Calculated properties

## AgAu₃K₄S₈Zr₂ in C2, monoclinic
HSE06 results
remark: doubtful: it includes the strain energy of another functional's geometry
enthalpy of mixing ΔH_mix from the C222 end members K₂Ag₂ZrS₄ and K₂Au₂ZrS₄: -0.023 meV atom⁻¹